Simulation summary

When the reaction Rh(EtCp)(cod)* → Rh(cyclo[C(CHCH3)CHCHCHCH])(cod)* + H* on Rh(211) precovered with 7.3 CO per nm² (1.78 nm² cell, cod: 1,5-cyclooctadiene) is calculated with r²SCAN+rVV10//rev-vdW-DF2 (remark: the same calculation in rev-vdW-DF2 missed its lab check on clean surfaces' barriers; the barrier may be too high, as the path starts above the reactants' lowest state; the slab's lower magnetic state isn't used), the activation energy from the adsorbed reactant is 1.08 eV, the transition-state energy relative to the gas-phase reactant is -1.66 eV and the transition-state destabilisation relative to the clean surface, both energies referenced to the gas (positive = less stable) is 1.77 eV. We ran optB88-vdW//rev-vdW-DF2 on the reaction Ir(CH2CHCHCH2)(Cp)* → Ir(Cp)* + CH2CHCHCH2* on Ir(111) precovered with 5.6 NH per nm² (1.61 nm² cell) (remark: the same calculation in rev-vdW-DF2 missed its lab check on clean surfaces' barriers; the layer rearranges into a lower form than its reference; the layer has a lower arrangement that the search missed; counts from the reactant's rearranged layer; the top may be too high, as its layer is in a higher form than the reactant's; the search may have missed a lower arrangement of the layer; DFT didn't follow the whole path) and found that its activation energy from the adsorbed reactant is 2.27 eV. We ran RPBE//rev-vdW-DF2 on the dissociation of adsorbed HCOOH into adsorbed HCOO and H on PF₃-precovered Ru(0001) (2.9 PF₃ per nm²) (simulation cell of 1.02 nm² in the surface plane) and found that its activation energy from the adsorbed reactant is 0.46 eV, its reverse Ea relative to isolated adsorbed products is 1.21 eV and its transition-state destabilisation relative to the clean surface, both energies referenced to the gas (positive = less stable) is 0.06 eV. We ran r²SCAN+rVV10//rev-vdW-DF2 on the elementary step SiBr₃N(CH₃)₂* → SiBr₂N(CH₃)₂* + Br* on the Si-terminated (210) surface of HfSi (cell with b < c < a) (remark: the same calculation in rev-vdW-DF2 missed its lab check; the saddle is mainly another motion than the bond's breaking) and found that its activation energy from the adsorbed reactant is 0.17 eV and its transition-state energy relative to the gas-phase reactant is -0.98 eV. When the reaction Ni(dmap)2* → Ni(CH3N(CH3)CH2C(CH3)O)(dmap)* + H* on Al/Ni-terminated NiAl(110) precovered with 1.8 CH3CH(CH2)CH3 per nm² (1.64 nm² cell, dmap: 1-dimethylamino-2-propoxide) is calculated with RPBE//rev-vdW-DF2 (remark: the barrier may be far too high, as the path may not begin at the reactant's lowest pose), the activation energy from the adsorbed reactant is 1.77 eV and the transition-state destabilisation relative to the clean surface, both energies referenced to the gas (positive = less stable) is 0.30 eV. We ran RPBE//rev-vdW-DF2 on the reaction Cu(cyclo[CCHCHCHCH])(P(CH3)3)* → Cu(P(CH3)3)* + cyclo[CCHCHCHCH]* on Al/Cu-terminated η2-CuAl(001) (axes b < c < a) and found that its activation energy from the adsorbed reactant is 0.76 eV. When the dissociation of adsorbed N₂H₄ into adsorbed NH₂NH and H on CO-precovered Mo(110) (7.1 CO per nm²) (simulation cell of 1.12 nm² in the surface plane) is calculated with optB88-vdW//rev-vdW-DF2 (remark: the same calculation in rev-vdW-DF2 missed its lab check on clean surfaces' barriers), the activation energy from the adsorbed reactant is 1.03 eV, the reverse Ea relative to isolated adsorbed products is 1.79 eV and the transition-state destabilisation relative to the clean surface, both energies referenced to the gas (positive = less stable) is -0.22 eV. We ran optB88-vdW//rev-vdW-DF2 on the reaction Co(acac)3* → Co(acac)2* + acac* on Si-terminated CoSi2(111) precovered with 6.1 H per nm² (1.49 nm² cell, acac: acetylacetonate) (remark: the same calculation in rev-vdW-DF2 missed its lab check on clean surfaces' barriers; DFT didn't follow the whole path) and found that its activation energy from the adsorbed reactant is 0.79 eV and its transition-state energy relative to the gas-phase reactant is -0.11 eV.